SiO2 on (001)-oriented Si with 1.5% compressive biaxial strain applied, Si atom (bonded to 4 O at 1.61 to 1.62 Å; bonded to the added O; 4.7 Å into the amorphous SiO2 from the interface) at interstitial O (charge -1; spin moment 1 μB; 4.1 Å into the amorphous SiO2 from the interface) in a stack
functional: PBEsol ΔSCF on HSE06 geometries
remark: atoms' shifts narrowly missed their lab check; one small model of the interface; includes a wider rearrangement of the stack; atoms move off their sites; a lower structure may be missing; the frozen core made Si's shifts 12% too large in test molecules; includes this model's interface dipole; not converged with the cell's size
initial-state term of the Si 2p XPS chemical shift, measured from the mean peak position within the Si layer of the defect-free model: 1.28 eV